DFT results

r²SCAN+rVV10 gives a (110)-oriented surface of BiPd₂Y [Fm-3m] an E_vac − E_F of 3.81 eV. the study of doping limits (r²SCAN, against HSE06's band edges) predicts that K2ZnO2 [Ibam] has a p-type dopability limit above the valence band edge of 0.07 eV and an n-type doping limit (E_CBM − E_F) of 0.58 eV. r²SCAN ΔSCF with a full core hole gives the HO-Si-NH-Si(O)(O)-OH dimer structure at ε = +2% an O 1s CLS of -0.34 eV and a 2p core-level shift (CLS) of the right-hand silicon atom of 3.28 eV. PBEsol gives Ge: the Ge(001) surface with 3 O and 1 P added, structure 981a0e a ΔE vs. initial structure of -0.50 eV. r²SCAN+rVV10 predicts that ScPdAs [P4/nmm] has a net magnetization of 0.00 μ_B/atom. RPBE predicts that a (101)-oriented surface of Sn₄Ni₄Ta₃ [I-42m] has an E_ads(Cl) from RPBE of -1.95 eV, a ΔE_OH* (RPBE) of -1.46 eV and a DFT-RPBE adsorption energy of atomic chlorine minus that of OH of -0.49 eV. r2SCAN gives a (001)-oriented surface of Ti₄YLuSi₂ [Amm2] a surface energy γ of 0.93 J/m². r2SCAN gives a (10-10)-oriented surface of Pt₂Si₃ [P6₃/mmc] a surface energy γ of 1.14 J/m². r²SCAN+rVV10 gives a (010)-oriented surface of Hf₂N₂S [Immm] a surface energy γ of 1.29 J/m². r2SCAN gives SnInF₃ [R-3] a m*_DOS,e of 2.05 mₑ, a minimum directional electron effective mass of 0.93 mₑ, a m*_e along the heaviest axis of 0.96 mₑ, an energy of the next band above the CBM at the same k-point, relative to the CBM of 0.81 eV, a hole density-of-states effective mass of 4.91 mₑ and a m_h* along the lightest direction of 2.44 mₑ. r2SCAN gives La₂LiHO₃ [Immm] a theoretical bandgap energy of 2.37 eV. PBE0 gives CsCaZrF7 [Cmcm] a ΔH_f of -3.86 eV per atom.